Calculated properties

HfMn6Sn6 (space group P6/mmm) by DFT (r2SCAN) → magnetic moment 0.00 μ_B/atom
DyFeC2 (space group Amm2) by DFT (r2SCAN) (remark: 4f moments left out) → magnetic moment 0.00 μ_B/atom
SrGaGe (space group P63/mmc) by DFT (r2SCAN) → magnetic moment 0.00 μ_B/atom
BaPt2S3 (space group P4_12_12) by DFT (r2SCAN) → magnetic moment 0.00 μ_B/atom